Computed values

clean c-TaN(100) with a distorted structure, surface Ta atom (bonded to 5 N, and to F of the adsorbate; 0.6 Å below the adsorbate-free surface's top heavy atom; one of 2 alike) beside intact adsorbed BF3, adsorbed at a surface density of 0.65 × 10¹⁴ per cm²; r2SCAN+rVV10 (remark: the thin slab distorts; the surface is metastable, as it has a lower form); shortest bond length Ta-N: 2.19 Å; longest bond length Ta-N: 2.34 Å; bond length Ta-F (to the adsorbate): 2.22 Å